Interstitial H next to interstitial H in ZrSiO4 [I41/amd] (charge 0, C2 symmetry) was studied in RPBE at r2SCAN's lattice, where its d(H–H) at the defect equals 0.738 Å.